Simulation summary

1. Cl2 K1 Tl1 [R3m]: HSE06 E_f -1.56 eV/atom
2. C2 Cr4 La3 Lu1 Si4 [Amm2]: PBEsol E_f -0.49 eV/atom
3. Ba2 O8 Si3 [P21/c]: PBEsol E_f -3.02 eV/atom; vs experimental value: formation enthalpy = -1000.2 kcal/mol (298 K)
4. Bi2 F8 Ni1 [C2/m]: HSE06 (remark: not the ground state; doubtful: it includes the strain energy of another functional's geometry) E_f -2.33 eV/atom
5. N3 O2 Zr8 [C2/m]: WC (remark: doubtful: it includes the strain energy of another functional's geometry) E_f -1.91 eV/atom
6. Co3Ag2Cu3 [P3m1]: mBEEF (remark: doubtful: it includes the strain energy of another functional's geometry) E_f 0.17 eV/atom
7. Cu1 Fe1 Ge3 Mn1 [Imma]: PET-OMat-S (machine-learned potential) E_f -0.04 eV/atom
8. Cu2 Te3 Ti1 [P21/m]: SevenNet-0 (machine-learned potential) (remark: doubtful: it includes the strain energy of another functional's geometry) E_f -0.45 eV/atom